HSE predicts that a near-interface Si vacancy in SiO2/Si0.5Ge0.5(001) with the Si0.5Ge0.5 strained to match Si (4.9 Å into the Si0.5Ge0.5 from interface 1, at a site bonded to 2 Ge + 2 Si) (remark: one site in one model; one charge is only metastable; a nearby site is lower; a lower state of another sort isn't counted; a broken-symmetry spin state; this method missed its lab check) has a thermodynamic charge transition level ε(+1/0) referenced to the Si0.5Ge0.5 valence band maximum of -0.36 eV, a CTL (+1/0) depth below the Si0.5Ge0.5 CBM of 1.09 eV, a Fermi level above the amorphous SiO2 VBM at which charge states +1 and 0 have equal formation energy of 3.62 eV and a (+1/0) charge transition level below the CBM of amorphous SiO2 of 3.85 eV.